DFT results

According to DD-PBE0 on HSE06 geometries, the platinum-hydrogen pair (Pt$_{Si}$–H$_{i}$) in diamond cubic Si (Fd$\bar{3}$m) (charge 0, spin 1/2, about Cs symmetry, nucleus: Si with 4 Si at 2.33 to 2.36 Å, 3.91 Å from the atom with the most spin, mean of 2 alike) (remark: the isotropic part lacks core polarization) has an isotropic ²⁹Si hyperfine coupling a of -12.5 MHz and an axial ²⁹Si hyperfine coupling b (A∥ = a + 2b) of -3.88 MHz.